RPBE//r²SCAN+rVV10 gives the etch step (*Si)2SiF2 + H2O(g) → (*Si)SiF2(OH) + *SiH (H2O breaking the Si-Si back bond; once the site has reacted with 1 HF) on Si(111) whose top-layer Si atoms each carry one H (1.15 nm² cell) (remark: r2SCAN+rVV10 missed its lab check on barriers) an energy barrier from the adsorbed state of 1.44 eV, a saddle-point energy relative to the separated reactants of 1.47 eV, an energy barrier for the back reaction of 1.68 eV and an Ea,overall (largest rise from any state to a later one) of 1.47 eV. detailed balance with unit sticking on RPBE//rev-vdW-DF2 predicts that CH3NH2 adsorbed on Si-terminated MnP-type RhSi(011) (axes b < a < c) (remark: the same calculation in rev-vdW-DF2 missed its lab check on binding energies) has a log10 of the desorption rate constant in s⁻¹ at 200 °C of 8.9, a log10 of the desorption rate constant in s⁻¹ at 300 °C of 10.2 and a log10 of the desorption rate constant in s⁻¹ at 400 °C of 11.1. r2SCAN meta-GGA gives an O atom (bonded to 2 In, 1 Ga and 1 Zn; 3.19 Å from the defect) at interstitial H (charge +1; as a hydroxyl; nearest metals Zn at 2.3 Å, Ga at 2.4 Å, Zn at 2.4 Å, In at 2.6 Å and Zn at 2.7 Å) in InGaZnO4 (amorphous, quench rate = 3 K/ps) (remark: such values missed their lab check; a learned potential made the glass) a ¹⁷O quadrupolar coupling constant C_Q of -2.93 MHz and an EFG asymmetry parameter η of 0.55. r²SCAN+rVV10 predicts that one Li atom on a free-standing graphene membrane with a H-terminated nanopore made by removing one six-membered ring, with 6 rim atoms bearing one H each (where it lands) has a Bader charge on the Li atom of 0.91 e and a minimum Li–C distance of 2.14 Å. r²SCAN+rVV10 predicts that SiH(NMe2)3 adsorbed on Ir(111), with a quarter layer of O in fcc hollows (2×2) (coverage 0.98 per nm², intact) (remark: at best metastable, as a reacted form is lower in r2SCAN+rVV10) has a surface preparation energy (distortion to the adsorption geometry) of 0.11 eV, an E_def(adsorbate) of 0.51 eV, an interaction energy between the distorted adsorbate and distorted surface of -2.71 eV and a change in nonlocal dispersion energy on adsorption of -0.91 eV. PBE0-D3(BJ)//ωB97X-D3(BJ) predicts that the silyl-transfer reaction TiI4 + SiH4 → Ti(SiH3)I3 + HI in the gas phase (remark: not checked against measurements) has a reaction enthalpy ΔHr (298 K) of 149.9 kJ mol⁻¹. RPBE//rev-vdW-DF2 gives CH2CCH* → CHCCH* + H* on the N-terminated ε-TaN(10-11) surface an activation energy (Ea) relative to the adsorbed reactant state of 1.72 eV. r²SCAN on HSE06 geometries predicts that P on Si's site next to interstitial H in beta-Si3N4 [P63/m] (charge -1, spin 1/2, about C1 symmetry, nucleus: N with 2 Si at 1.65 to 1.66 Å, 2.51 Å from the atom with the most spin) (remark: this charge is never the stable one; in a test radical the isotropic part was over 25% off the all-electron value) has a ¹⁴N Fermi contact hyperfine constant of 32.1 MHz and a dipolar hyperfine coupling T of ¹⁴N (A∥ = A_iso + 2T) of 4.58 MHz. HSE06 on r²SCAN+rVV10 geometries gives a free-standing (010) film of 6 cation layers cut from monoclinic (P21/c) ZrO2 (with 1 × (O replaced by 2 F) on each face per 27 Å² cell) (remark: not checked against measurements; the k-mesh can miss a band edge) an ionisation potential averaged over the two faces of 9.11 eV, a mean electron affinity of the two faces of 3.64 eV and a calculated band gap (counting any surface states) of 5.48 eV. r²SCAN+rVV10 gives the etch step *ReO + *O → ReO2(g) (the Re is an adatom, and takes O from the terrace) on Re(0001) with a terrace O density of 3.8 per nm² (1.05 nm² cell) (remark: not checked against measurements) an energy barrier of 0.68 eV and a reverse barrier from the adsorbed products of 0.44 eV. scalar-relativistic LDA gives an isolated pair of neutral Sn and Au atoms (lowest electronic state found, head-on collision, by centre-of-mass energy) (remark: not checked against measurements) a distance of closest approach at 1000 eV of 0.761 Å and a distance of closest approach at 3000 eV of 0.560 Å. r²SCAN+SOC + Boltzmann transport with a constant mean free path gives Y4PtGa12 [Im-3m] (r2SCAN structure) (remark: the same calculation in r2SCAN missed its lab check) an ordinary RH at 295 K (low-field limit, negative if electron-like) of 2.79 ×10⁻¹⁰ m³/C. RPBE-D3//r²SCAN+rVV10 predicts that atomic hydrogen on the bare MgO(100) surface (coverage 0.71 per nm²) (remark: not checked against measurements) has an adsorption energy (negative if bound) of -0.72 eV and an adsorption energy E_ads, with ½ E(H2) as the adsorbate reference of 1.56 eV. rev-vdW-DF2//r²SCAN+rVV10 predicts that the reaction B2H6(g) → BH3* + BH3(g) (dissociative adsorption; one BH3 stays on the Si atom) at the two atoms of one dimer (bare Si and bare As) on otherwise H-covered Si(001)-2×1 (2.36 nm² cell) (remark: not checked against measurements) has an energy of adsorption before reaction, with negative values for bound states of -0.22 eV and an E_rxn (separated products vs. separated reactants) of 1.06 eV. HSE06 on r²SCAN geometries predicts that an In atom (neighbours O at 2.13, 2.19, 2.22, 2.23, 2.23 and 2.29 Å; nearest metal Ga at 3.09 Å; 4.83 Å from the defect) at an O vacancy (charge +1; the missing O was bonded to 1 In and 2 Ga; nearest metals Ga at 1.7 Å, Ga at 1.7 Å, In at 2.6 Å, In at 3.6 Å and In at 3.9 Å) in amorphous In-Ga oxide (In:Ga = 1:1) (remark: not checked against measurements; a learned potential made the glass; this method's Ga and In couplings were 30 to 70% too small in two measured radicals; the isotropic part lacks core polarization; this form is never the stable one in HSE06) has a ¹¹⁵In Fermi contact hyperfine coupling of 62.0 MHz, a principal ¹¹⁵In hyperfine coupling constant of least magnitude of 60.2 MHz, a ¹¹⁵In HFCC (intermediate-magnitude principal component) of 60.5 MHz and an A_max(¹¹⁵In) (hyperfine principal value of largest magnitude) of 65.4 MHz. transition-state theory on optB88-vdW//r²SCAN+rVV10 predicts that the reaction Hf(NMe2)4 → Hf(NMe2)3* + NMe2* (Hf(NMe2)4 = tetrakis(dimethylamido)hafnium) at a full inhibitor layer of hexamethyldisilazane (bound by SiMe3(NHSiMe3) → Si2C6H18N* + ½ H2; 1.9 per nm²) on pristine Ru(0001) (1.57 nm² cell, gas at 10 Pa) (remark: not checked against measurements; an unconfirmed saddle; the inhibitors move aside, over an unknown barrier; with estimated vibrations) has a log10 of the first-order rate constant for reaction of the adsorbed species, in s⁻¹, at 250 °C of -2.8.